Computed values

Within r2SCAN, Al2MoO6 in P42/mnm is found to have a magnetic moment of 0.00 μ_B/atom. Within r2SCAN, PrGa2Al2 in I4/mmm (remark: 4f moments left out) is found to have a magnetic moment of 0.00 μ_B/atom.